In₂Ga₃Al₃N₈ (Pm), +1.12% [001]/[010] shear strain
functional: PBE
strain energy per atom: 0.356 meV/atom
shearing stress: 0.830 GPa

SnSiC₂ (P6₃mc), biaxial ε_∥ = -1.6%, (0001) plane
functional: PBE
strain energy per atom: 8.791 meV/atom
direction-averaged in-plane stress σ_ip (positive for tension): -6.710 GPa

NiSi2 (Fm-3m), +2% biaxial strain in the (001) plane, other dimensions held
functional: GFN1-xTB (tight binding)
strain energy per atom: 6.932 meV/atom
direction-averaged in-plane stress σ_ip (positive for tension): 3.433 GPa

Ge₂Si (P3m1), -2% axial strain in the [112̄0] direction
functional: r²SCAN
strain energy per atom: 4.650 meV/atom
axial stress under uniaxial loading (tensile positive): -3.304 GPa

CuInSTe (I2₁2₁2₁), +3.6% [100]/[010] shear strain
functional: PET-OMat-S (machine-learned potential)
strain energy per atom: 3.427 meV/atom
shearing stress: 1.184 GPa

GeSiO₄ (Cmmm), +2.25% [001]/[100] shear strain
functional: PBE+D3(BJ)
strain energy per atom: 2.822 meV/atom
shearing stress: 4.570 GPa

cristobalite-type BPO4 (I-4), -1% uniaxial strain along [110]
functional: PBE
strain energy per atom: 0.517 meV/atom
axial stress under uniaxial loading (tensile positive): -0.981 GPa

HfTiS₄ (P3̄m1), biaxial ε_∥ = +2%, (0001) plane
functional: LDA
strain energy per atom: 7.579 meV/atom
direction-averaged in-plane stress σ_ip (positive for tension): 3.365 GPa

indium monosulfide (InS) (I4/mcm), -0.75% axial strain in the [001] direction
functional: PBE
strain energy per atom: 0.401 meV/atom
axial stress under uniaxial loading (tensile positive): -0.576 GPa

Li₄TeSeO₈ (Amm2), biaxial ε_∥ = +3%, (001) plane
functional: PBEsol
strain energy per atom: 3.984 meV/atom
direction-averaged in-plane stress σ_ip (positive for tension): 2.092 GPa

8H-silicon carbide, +0.75% axial strain in the [112̄0] direction
functional: Tersoff (force field)
strain energy per atom: 0.813 meV/atom
axial stress under uniaxial loading (tensile positive): 3.352 GPa

TaNbP2 (Cm), -0.8% biaxial strain in the (010) plane
functional: PBEsol
strain energy per atom: 2.197 meV/atom
direction-averaged in-plane stress σ_ip (positive for tension): -2.674 GPa